DFT results

Crystal  Space group  Method  E_f [eV/atom]  experimental value
ordered Ba₀.₅Ca₀.₅Ag₅  P6/mmm  DFT (PBEsol)  -0.16  -
Os2TaGa  Fm-3m  DFT (PBEsol)  -0.29  -
MgBi₂O  Pmna  r2SCAN meta-GGA  -1.27  -
YAlS3  Pnma  r2SCAN meta-GGA  -1.79  -
Ir₃Sn₂Sb  Cmcm  r2SCAN+rVV10  -0.27  -
LiGe₃N₄  Pca2₁  r2SCAN+rVV10  -0.41  -
Ni₂Cr₂Ge₂O₉  P3̄c1  r2SCAN+U  -1.85  -
ZrSnO₃  R3̄  MS2  -2.53  -
Ga3AlSb4  I-42m  r2SCAN+rVV10  -0.21  -
ScHS  P6̄m2  r2SCAN meta-GGA  -1.57  -
Tb₂MgGe₂H  P4/mbm  DFT (PBEsol)  -0.77  -
ordered Sr₀.₅Ca₀.₅O  R3̄m  r2SCAN meta-GGA  -3.07  -
SrLa2B15H2  I4/mmm  r2SCAN meta-GGA  -0.59  -
L12 Fe₃Ga  -  r2SCAN meta-GGA  -0.13  -
NaAlSi8(CN2)6N8  P2  PBE0  -0.65  -
ordered Sn₀.₅Ge₀.₅  R3̄m  r2SCAN meta-GGA  0.03  -
InGa₂N₃  Cmc2₁  r2SCANh  -0.47  -
TiTa₃W₉Ru₂  I4mm  r2SCAN meta-GGA  -0.22  -
Sc3O4  Pm-3m  r2SCAN meta-GGA  -3.46  -
SrAg₆Al₄Ge₂O₁₂  Cm  r2SCAN meta-GGA  -2.00  -
orthorhombic I TiO₂  -  r2SCAN meta-GGA  -3.27  formation enthalpy -941.8 kJ/mol (brookite, 298 K)
SiB4As3  P-43m  r2SCAN meta-GGA  0.02  -
Mg₂PdCu₃  P6₃/mmc  r2SCAN meta-GGA  -0.24  -
GeSb  C2/m  r2SCAN+rVV10  0.05  -